First-principles data

hexagonal GePd2 (No. 189), biaxial ε∥ = -1%, (0001) plane by r²SCAN => average DOS within approximately ±0.2 eV of the Fermi level 0.208 states/eV per atom, energy relative to the unstrained structure 1.407 meV atom⁻¹, mean in-plane stress (negative in compression) -1.460 GPa